Computed values

| Formula | Symmetry | Case | Functional | Remark | Quadrupole coupling eQVzz/h of ¹⁴N [MHz] | Net spin on the atom (in its Voronoi cell) [electrons] |
|---|---|---|---|---|---|---|
| wurtzite aluminum nitride | #186 | Si_Al-V_N, charge +1, spin 1/2, about Cs symmetry, nucleus: N with 1 Si at 1.80 Å and 3 Al at 1.91 to 1.94 Å, 1.8 Å from the atom with the most spin | r2SCAN on HSE06 geometries | - | 0.96 | 0.050 |
| cubic BN (boron nitride) | #216 | point defect B_N, charge 0, spin 1, about Cs symmetry, nucleus: N with 4 B at 1.56 to 1.57 Å, 2.53 Å from the atom with the most spin, mean of 2 alike | r2SCAN on HSE06 geometries | the ground state is unsure | -0.20 | 0.051 |